Computed values

titanium disilicide in Cmcm, Si-site W, Si (4c), 1NN: Si, 2.38 Å | LAK + defect scattering theory (remark: not checked against measurements) | Tr(Δρ_0)/(3c) (c → 0) 36.6 μΩ cm per at.%